Simulation summary

Calculations on a cobalt-on-aluminum substitution in ordered Sc0.125Al0.875N [Cm, #8] (an ordered alloy, on the 2a site with 4 N neighbours at a mean 1.91 Å) with HSE (remark: less sure for a partly filled d or f shell; the host's gap may be too narrow; this method missed its lab check) yield a transition level above valence band (+1/0) of 0.60 eV, a transition level below conduction band (+1/0) of 4.77 eV, a transition level above valence band (0/-1) of 2.08 eV, a transition level below conduction band (0/-1) of 3.30 eV, a transition level above valence band (-1/-2) of 5.03 eV and a transition level below conduction band (-1/-2) of 0.35 eV.

Calculations on scission of SiClI* into SiI* and Cl* on the (011) face of PtSi terminated by Si (axes b < a < c) with RPBE//rev-vdW-DF2 (remark: not checked against measurements) yield a reaction energy (each species adsorbed separately) of -0.59 eV.